| Formula | Space group | System | Functional | Remark | Result |
|---|---|---|---|---|---|
| Ti4SnTe8 | F-43m | (001) surface, 5.6 Å film | HSEsol | - | net magnetic moment μ 0.15 μB/atom |
| monoclinic CrMo₂HfN₄ | Pm, no. 6 | neutral chromium on the hafnium site (site 2 of 2), 32 atoms per supercell | BEEF-vdW | - | electronic DOS in a window of about ±0.4 eV centered on the Fermi energy 0.364 states/eV per atom; DOS spin polarization near EF -2.73 %; total spin magnetic moment of the cell 0.390 Bohr magnetons; largest local magnetic moment (spin contribution) 2.357 Bohr magnetons |
| tetragonal HgLiCsTe₂ | I4̄m2, no. 119 | substitutional antimony impurity at the mercury site, sublattice concentration 1/5 | BLYP | doubtful: it includes the strain energy of another functional's geometry | ΔE_sub 1.70 eV |
| hexagonal RhMg₂ | P6̄2m, no. 189 | - | r2SCAN meta-GGA | - | E_f -0.37 eV/atom |
| Na4AgCl5 | R-3m | (11-20) surface, 5.9 Å film | DFT (PBEsol) | - | mean distance to the closest neighbouring atom 2.657 Å; distance between the top and bottom atomic planes of the slab 3.983 Å; minimum atomic pair distance r_min 2.447 Å |
| rhombohedral Ge₅Si₄C | R3m, no. 160 | (112̄0) surface, film 7.6 angstroms in thickness | DFT (PBEsol) | - | surface energy σ 0.90 J/m² |
| rhombohedral InPtCoHf | R3m, no. 160 | substitutional mercury impurity at the indium site, sublattice concentration 1/8 | DFT (PBEsol) | - | ΔE_sub 0.63 eV |
| rock-salt titanium(IV) carbide | - | - | WC | - | electronic DOS in a window of about ±0.4 eV centered on the Fermi energy 0.159 states/eV per atom |
| monoclinic ordered YMg₀.₅Zn₁₁.₅ | Cm, no. 8 | - | r2SCAN+rVV10 | - | electronic DOS in a window of about ±0.4 eV centered on the Fermi energy 0.208 states/eV per atom |
| monoclinic ordered Hf₀.₅Ti₀.₅ZrO | Pm, no. 6 | - | PBEsol+U | - | electronic DOS in a window of about ±0.4 eV centered on the Fermi energy 0.365 states/eV per atom |
| ullmannite-type BiIrSe | - | (001) surface, film 9.4 angstroms in thickness | HSE06 hybrid DFT | - | CBM depth below vacuum 4.42 eV |
| tetragonal SnAgBaNaSe₄ | I4̄, no. 82 | - | r2SCAN meta-GGA | - | direction-averaged hole mass mh (harmonic mean) 0.884 m_0 |
| stannite copper cadmium germanium selenide | - | - | HSE06 hybrid DFT | - | calculated electronic gap between occupied and empty levels 0.863 eV |
| Cs2NaTbCl6 | Fm-3m | Se substituting for Cl, 1 in 18 | MGGAC | - | total spin magnetic moment of the cell 19 Bohr magnetons; largest local magnetic moment (spin contribution) 5.858 Bohr magnetons |
| rhombohedral In₃Se₄ | R3̄m, no. 166 | - | r2SCAN+rVV10 | - | electronic DOS in a window of about ±0.4 eV centered on the Fermi energy 0.193 states/eV per atom |
| monoclinic Ta₂Zn₃O₈ | C2/c, no. 15 | - | BEEF-vdW | doubtful: it includes the strain energy of another functional's geometry | E_f -2.24 eV/atom |